Simulation summary

r²SCAN with semicore states run on amorphous Ga-Zn mixed oxide with a molar Ga-to-Zn ratio of 1:2, Zn atom (bonded to 4 O at 1.91 to 2.00 Å), non-defective cell, melt-quench realization 2 (remark: such values missed their lab check; a learned potential made the glass) finished: nuclear quadrupole coupling constant C_Q of ⁶⁷Zn = -16.9 MHz
HSE06 on r²SCAN geometries run on amorphous phase of In-Ga-Zn-O with 3:1:2 cation stoichiometry, Zn atom (bonded to 4 O; 3.98 Å from the defect) at an O vacancy (charge 0; the missing O was bonded to 2 In and 1 Ga; nearest metals In at 1.7 Å, In at 1.9 Å, Ga at 2.3 Å, In at 3.3 Å and In at 3.7 Å) (remark: such values missed their lab check; a learned potential made the glass; it may ionize in a larger cell) finished: nuclear quadrupole coupling constant C_Q of ⁶⁷Zn = -23.2 MHz
HSE06 on r²SCAN geometries run on amorphous InGaZnO4 of low density (4.75 g/cm³), Zn atom (bonded to 4 O at 1.96 to 2.04 Å), defect-free, quenched sample 7 (remark: such values missed their lab check; a learned potential made the glass) finished: nuclear quadrupole coupling constant C_Q of ⁶⁷Zn = -13.8 MHz
LAK on r²SCAN geometries run on amorphous In-Zn mixed oxide with a molar In-to-Zn ratio of 1:3, Zn atom (bonded to 4 O; 2.42 Å from the defect) at interstitial H (charge +1; as a hydroxyl; nearest metals Zn at 2.3 Å, Zn at 2.4 Å, Zn at 2.4 Å, Zn at 2.6 Å and Zn at 2.6 Å) (remark: such values missed their lab check; a learned potential made the glass; the sign means little, as η is near 1) finished: nuclear quadrupole coupling constant C_Q of ⁶⁷Zn = 15.6 MHz
LAK on r²SCAN geometries run on amorphous phase of In-Ga-Zn-O with 1:2:1 cation stoichiometry, Zn atom (bonded to 4 O; 2.54 Å from the defect) at interstitial H (charge -1; as a hydroxyl; nearest metals Zn at 2.5 Å, Zn at 2.5 Å, Zn at 2.5 Å, Ga at 3.2 Å and Ga at 3.2 Å) (remark: such values missed their lab check; a learned potential made the glass; metals trap two of the electrons, and in HSE06 such forms are almost never as stable as charge +1; includes a lasting rearrangement of the glass) finished: nuclear quadrupole coupling constant C_Q of ⁶⁷Zn = -33.6 MHz
r²SCAN run on amorphous phase of In-Ga-Zn-O with 1:1:4 cation stoichiometry, Zn atom (bonded to 3 O; to 4 O without the defect; 2.28 Å from the defect) at an O vacancy holding one H (charge +1; as H on metal; the missing O was bonded to 1 Ga and 2 Zn; nearest metals Zn at 1.9 Å, Ga at 1.9 Å, Zn at 2.3 Å, Zn at 3.5 Å and In at 3.6 Å) (remark: such values missed their lab check; a learned potential made the glass) finished: nuclear quadrupole coupling constant C_Q of ⁶⁷Zn = 46.6 MHz, asymmetry η_Q of the quadrupole coupling tensor = 0.35
HSE06 on r²SCAN geometries run on amorphous In-Ga-Zn oxide (In:Ga:Zn = 4:2:3), Zn atom (bonded to 4 O and 1 H; to 5 O without the defect; 1.99 Å from the defect) at an O vacancy holding two H (charge 0; as two H on metals; the missing O was bonded to 3 In and 1 Zn; nearest metals Zn at 2.1 Å, In at 2.2 Å, In at 2.3 Å, In at 2.5 Å and Zn at 3.1 Å) (remark: such values missed their lab check; a learned potential made the glass) finished: nuclear quadrupole coupling constant C_Q of ⁶⁷Zn = -22.5 MHz
r²SCAN run on amorphous In-Zn mixed oxide with a molar In-to-Zn ratio of 1:1, Zn atom (neighbours O at 1.96, 1.97 and 2.01 Å; H at 1.75 Å; nearest metal Zn at 2.74 Å; 1.75 Å from the defect) at an O vacancy holding one H (charge +1; as H on metal; the missing O was bonded to 1 In and 3 Zn; nearest metals Zn at 1.9 Å, Zn at 2.0 Å, Zn at 2.2 Å, In at 2.4 Å and Zn at 3.0 Å) (remark: such values missed their lab check; a learned potential made the glass) finished: nuclear quadrupole coupling constant C_Q of ⁶⁷Zn = 24.8 MHz, asymmetry η_Q of the quadrupole coupling tensor = 0.62
LAK on r²SCAN geometries run on amorphous In-Ga-Zn oxide (In:Ga:Zn = 3:1:1), Zn atom (bonded to 4 O; 2.77 Å from the defect) at an O vacancy holding one H (charge -1; as H on metal; the missing O was bonded to 2 In and 2 Zn; nearest metals Ga at 1.6 Å, In at 1.6 Å, Zn at 2.1 Å, Ga at 3.2 Å and Zn at 3.4 Å) (remark: such values missed their lab check; a learned potential made the glass; it may ionize in a larger cell; metals trap two of the electrons, and in HSE06 such forms are almost never as stable as charge +1) finished: nuclear quadrupole coupling constant C_Q of ⁶⁷Zn = 31.6 MHz
LAK on r²SCAN geometries run on amorphous phase of In-Ga-Zn-O with 2:1:3 cation stoichiometry, Zn atom (bonded to 4 O at 1.90 to 2.06 Å), non-defective cell, melt-quench realization 2 (remark: such values missed their lab check; a learned potential made the glass) finished: nuclear quadrupole coupling constant C_Q of ⁶⁷Zn = -22.3 MHz
HSE06 on r²SCAN geometries run on amorphous In-Ga-Zn oxide (In:Ga:Zn = 4:1:1), Zn atom (bonded to 5 O; 3.69 Å from the defect) at interstitial H (charge -1; as H on metal; nearest metals Zn at 1.8 Å, In at 1.8 Å, In at 2.8 Å, Ga at 2.9 Å and In at 3.0 Å) (remark: such values missed their lab check; a learned potential made the glass; usually not the lowest form at this charge) finished: nuclear quadrupole coupling constant C_Q of ⁶⁷Zn = 33.1 MHz
LAK on r²SCAN geometries run on amorphous phase of In-Ga-Zn-O with 2:1:2 cation stoichiometry, Zn atom (bonded to 4 O; 3.21 Å from the defect) at interstitial H (charge -1; as H on metal; nearest metals In at 1.9 Å, In at 2.0 Å, Zn at 3.1 Å, Zn at 3.2 Å and In at 3.3 Å) (remark: such values missed their lab check; a learned potential made the glass; the structure isn't a minimum in HSE06; usually not the lowest form at this charge) finished: nuclear quadrupole coupling constant C_Q of ⁶⁷Zn = 27.2 MHz
LAK on r²SCAN geometries run on amorphous In-Ga-Zn oxide (In:Ga:Zn = 1:1:2), Zn atom (bonded to 4 O; 3.41 Å from the defect) at interstitial H (charge -1; as H on metal; nearest metals Zn at 1.7 Å, Zn at 1.7 Å, Zn at 2.7 Å, In at 2.9 Å and Zn at 3.0 Å) (remark: such values missed their lab check; a learned potential made the glass; usually not the lowest form at this charge) finished: nuclear quadrupole coupling constant C_Q of ⁶⁷Zn = 27.0 MHz
r²SCAN run on amorphous phase of In-Ga-Zn-O with 1:3:6 cation stoichiometry, Zn atom (bonded to 4 O; 2.60 Å from the defect) at interstitial H (charge -1; as a hydroxyl; nearest metals Zn at 2.5 Å, Zn at 2.5 Å, Zn at 2.6 Å, Zn at 2.8 Å and Zn at 3.0 Å) (remark: such values missed their lab check; a learned potential made the glass; it may ionize in a larger cell; metals trap two of the electrons, and in HSE06 such forms are almost never as stable as charge +1) finished: nuclear quadrupole coupling constant C_Q of ⁶⁷Zn = 31.7 MHz, asymmetry η_Q of the quadrupole coupling tensor = 0.37
LAK on r²SCAN geometries run on amorphous phase of In-Ga-Zn-O with 5:1:3 cation stoichiometry, Zn atom (bonded to 4 O; 3.93 Å from the defect) at interstitial H (charge -1; as H on metal; nearest metals Zn at 1.7 Å, In at 1.7 Å, Zn at 2.5 Å, In at 3.1 Å and In at 3.3 Å) (remark: such values missed their lab check; a learned potential made the glass; usually not the lowest form at this charge) finished: nuclear quadrupole coupling constant C_Q of ⁶⁷Zn = -24.4 MHz
r²SCAN run on amorphous phase of In-Ga-Zn-O with 2:2:1 cation stoichiometry, Zn atom (bonded to 4 O; 3.38 Å from the defect) at interstitial H (charge +1; as a hydroxyl; nearest metals Zn at 2.3 Å, Zn at 2.5 Å, In at 2.7 Å, Ga at 2.9 Å and Ga at 3.0 Å) (remark: such values missed their lab check; a learned potential made the glass; includes a lasting rearrangement of the glass) finished: nuclear quadrupole coupling constant C_Q of ⁶⁷Zn = 17.6 MHz, asymmetry η_Q of the quadrupole coupling tensor = 0.66